DFT (r2SCAN) predicts that an O atom (bonded to 2 In and 1 Ga; 2.70 Å from the defect) at interstitial H (charge -1; as H on metal; nearest metals In at 1.8 Å, In at 1.9 Å, In at 2.7 Å, In at 3.0 Å and Zn at 3.2 Å) in a-InGaZnO (In:Ga:Zn = 3:2:1) (remark: such values missed their lab check; a learned potential made the glass; usually not the lowest form at this charge) has a ¹⁷O QCC (C_Q) of 4.59 MHz and an electric field gradient asymmetry parameter of 0.33.
HSE06 on r²SCAN geometries gives an O atom (bonded to 2 In and 1 Ga at 1.85 to 2.12 Å) in indium gallium oxide (amorphous, 2 In per 1 Ga) (pristine structure from quench run 4) (remark: such values missed their lab check; a learned potential made the glass) a ¹⁷O QCC (C_Q) of 5.87 MHz.
DFT (r2SCAN) predicts that an O atom (bonded to 4 In; 2.13 Å from the defect) at an O vacancy (charge +2; the missing O was bonded to 4 In; nearest metals In at 2.3 Å, In at 2.7 Å, In at 2.7 Å, In at 2.9 Å and In at 3.5 Å) in amorphous In-Zn oxide (In:Zn = 5:1) (remark: such values missed their lab check; a learned potential made the glass; includes a lasting rearrangement of the glass) has a ¹⁷O QCC (C_Q) of 2.45 MHz and an electric field gradient asymmetry parameter of 0.33.
HSE06 on r²SCAN geometries gives an O atom (bonded to 2 Ga and 2 Zn; to 1 Ga and 2 Zn without the defect; 3.89 Å from the defect) at an O vacancy (charge +2; the missing O was bonded to 1 In, 1 Ga and 1 Zn; nearest metals Ga at 2.0 Å, Zn at 2.3 Å, In at 2.8 Å, Ga at 3.1 Å and Zn at 3.1 Å) in a-InGaZnO (In:Ga:Zn = 1:4:1) (remark: such values missed their lab check; a learned potential made the glass; includes a lasting rearrangement of the glass) a ¹⁷O QCC (C_Q) of -3.39 MHz.